| compound | symmetry | system | theory | remark | result |
|---|---|---|---|---|---|
| Cu3Sn | Pmmn | brittle cleavage parallel to the (100) crystallographic plane, D0a structure, axes b < c < a, with a stepped cut in a cell of 4.28 × 9.56 Å | PBEsol on rescaled r²SCAN geometries | not checked against measurements | relaxed work of separation W_sep for the lowest-energy structure found with r2SCAN (both surfaces combined) 2.43 J/m2 |
| SiO2 | P41212 | brittle cleavage parallel to the (001) crystallographic plane, α-cristobalite structure, cut between atomic planes 0.79 Å apart, with O outermost on both sides | r²SCAN+rVV10 on r²SCAN geometries | not checked against measurements; may depend on the slab's thickness; the slab may have begun to change phase, so it may depend on the thickness | Griffith work of fracture after relaxation in a 1×1 in-plane cell (both fracture surfaces together) 4.57 J/m2 |
| PbSe | Fm-3m | brittle cleavage parallel to the (110) crystallographic plane, both surfaces Pb–Se terminated, initial interplanar distance 2.18 Å at the cleavage plane | r²SCAN | not checked against measurements | Griffith work of fracture after relaxation in a 1×1 in-plane cell (both fracture surfaces together) 0.755 J/m2; unrelaxed work of separation (both surfaces combined) 1.131 J/m2; critical cleavage stress σ_c for rigid separation 6.67 GPa; opening δ at σ_max 0.65 Å; unrelaxed cleavage energy per broken bond 0.48 eV |
| Mo | Im-3m | (100) cleavage through a layer of substitutional Zr on Mo sites, 1 Zr per 4 primitive in-plane unit cells (planar density 2.52 × 10¹⁴ cm⁻²), electrically neutral cell, fracture plane between layers initially 1.58 Å apart | RPBE on rescaled r²SCAN geometries | not checked against measurements; may be of another magnetic state | ideal work of separation to form two relaxed surfaces 5.55 J/m2 |
| Mo2C | Pbcn | brittle cleavage parallel to the (100) crystallographic plane, ζ-Fe2N type, a < c < b, cut through an atomic plane with its atoms shared between the two faces, both faces C-terminated | RPBE on rescaled r²SCAN geometries | not checked against measurements | Griffith work of fracture after relaxation in a 1×1 in-plane cell (both fracture surfaces together) 5.53 J/m2 |
| TiSi | Pnma | cleavage on the (101) plane, FeB-type structure, axes b < c < a, cut between atomic planes 0.38 Å apart, with Ti outermost on both sides | r²SCAN | not checked against measurements; r2SCAN probably overstates the clean faces' magnetism | Griffith work of fracture after relaxation in a 1×1 in-plane cell (both fracture surfaces together) 4.59 J/m2; unrelaxed work of separation (both surfaces combined) 5.17 J/m2; critical cleavage stress σ_c for rigid separation 31.8 GPa; opening δ at σ_max 0.6 Å; unrelaxed cleavage energy per broken bond 1.20 eV |
| Ni2Si | Pnma | brittle cleavage parallel to the (001) crystallographic plane, structure type: Co2Si, cell edges: b < a < c, plane spacing at cut: 0.63 Å, termination: Ni (both sides) | PBEsol on rescaled r²SCAN geometries | not checked against measurements | Griffith work of fracture after relaxation in a 1×1 in-plane cell (both fracture surfaces together) 4.72 J/m2; unrelaxed work of separation (both surfaces combined) 4.98 J/m2; ideal cleavage strength (rigid separation, estimated at the opening where the r2SCAN stress peaks) 32.5 GPa |
| Ir3Ta | Pm-3m | cleavage on the (100) plane, L12 structure, cut between atomic planes 1.95 Å apart, with Ir and Ta outermost on one side and Ir on the other | r²SCAN | not checked against measurements | Griffith work of fracture after relaxation in a 1×1 in-plane cell (both fracture surfaces together) 7.15 J/m2; unrelaxed work of separation (both surfaces combined) 7.45 J/m2; critical cleavage stress σ_c for rigid separation 50.6 GPa; opening δ at σ_max 0.6 Å; unrelaxed cleavage energy per broken bond 0.88 eV |